formula  space group  method  logarithmic volume derivative of the magnetic moment  bulk modulus of elasticity [GPa]
Hf5Mn4Zn  P4/mmm  DFT (r2SCAN)  1.17  113
Co5Si  C2/m  DFT (r2SCAN)  0.68  211
LaNi4Ir  Cmmm  DFT (r2SCAN)  3.60  158
AgCoIrO6  P-31c  r2SCAN+U  0.16  98.6
Zr4Fe3Ru  P4/mmm  DFT (r2SCAN)  3.09  142
Zr3Mn2Ga6  Pmmn  DFT (r2SCAN)  0.93  103
MnCoNi2  P4/mmm  DFT (r2SCAN)  0.48  173
Hf2NiAl3  R-3m  DFT (r2SCAN)  1.28  140